We ran HSE06@PBE on Bi₂Sb₂Se₃Te₃ (Cm, No. 8) and found that its calculated E_g (direct) is 1.104 eV.